DFT results

Within LAK on r²SCAN geometries, an O atom (bonded to 1 In, 1 Ga and 2 Zn; 2.62 Å from the defect) at interstitial H (charge -1; as H on metal; nearest metals Zn at 1.7 Å, Zn at 1.8 Å, Ga at 2.2 Å, Zn at 2.9 Å and Zn at 3.1 Å) in amorphous In-Ga-Zn oxide (In:Ga:Zn = 1:1:2) (remark: such values missed their lab check; a learned potential made the glass; usually not the lowest form at this charge; includes a lasting rearrangement of the glass) is found to have a nuclear quadrupole coupling constant C_Q of ¹⁷O of 3.17 MHz. Within r²SCAN+rVV10 on rev-vdW-DF2 geometries, an ordered monolayer of the phosphonic acid C18H39O3P (R-PO(OH)2 → RPO3H* + ½ H2, R = octadecyl) on clean Cu(111) single-crystal surface (surface density 4.55 molecules per nm², 1 in each cell) (remark: this kind of calculation missed its lab check; such changes were mostly too negative) is found to have a change in work function after coating (Δφ) of -1.05 eV. Within ωB97M-V/SMD//B3LYP-D4, aqueous Ge–Ge bond scission in the Ge model cluster GeH2F–GeH3 by HF (3 additional explicit H₂O, etchant at 1 mol L⁻¹, associative reaction path) (remark: this method missed its lab check) is found to have a reactant complex (RC) electronic energy relative to infinitely separated reactants of -24.0 kJ/mol, an electronic energy ΔE of transition state 1 (2 hydrogen transfers and Ge–F bond formation) referenced to the free reactants of -11.2 kJ/mol, a ΔE_elec of the intermediate (adduct) vs. separated reactants of -12.6 kJ/mol, an electronic energy of the second transition state relative to the separated reactants (Ge-Ge breaks and H transfer) of 107.6 kJ/mol and a ΔE_elec of the product complex vs. separated reactants of -35.6 kJ/mol. The reaction [C5H7O2]* + MoOF4 → F* + [C5H7O2]MoOF3* at a full inhibitor layer of acetylacetone (enol) (bound by Hacac → C5H7O2* + ½ H2; 2.7 per nm²) on clean (110) facet of W (1.48 nm² of surface per supercell) was studied in rev-vdW-DF2//r²SCAN+rVV10 (remark: not checked against measurements), where its adsorbed-product state energy with respect to the isolated reactants equals 0.06 eV.